First-principles data

[LAK + Boltzmann transport with a constant relaxation time] GaV2C (P6_3/mmc), geometry optimized at the r²SCAN level (remark: the same calculation in r2SCAN missed its lab check on Hall coefficients for a constant mean free path): ordinary low-field Hall coefficient RH for B ∥ a at 295 K (negative for electrons) = -3.28 ×10⁻¹⁰ m³/C, 295 K low-field ordinary Hall coefficient (B along c, electrons negative, holes positive) = 0.118 ×10⁻¹⁰ m³/C, ordinary RH at 295 K (low-field limit, directional average, negative if electron-like) = -2.15 ×10⁻¹⁰ m³/C